Computed values

PBEsol run on rhombohedral Al2PAs [R3m, #160] finished: bulk modulus = 79 GPa